Calculated properties

When a zinc-for-aluminum substitution adjacent to a missing aluminum atom (Zn_{Al}–v_{Al}) in aluminium nitride (AlN) (charge -1, spin 3/2, about Cs symmetry, nucleus: Al with 4 N at 1.86 to 1.89 Å, 5.02 Å from the atom with the most spin, mean of 2 alike) is calculated with DD-PBE0 on HSE06 geometries, the aluminum-27 nuclear quadrupole coupling eQV_zz/h is -2.77 MHz and the local spin population from Voronoi analysis is -0.001 electrons.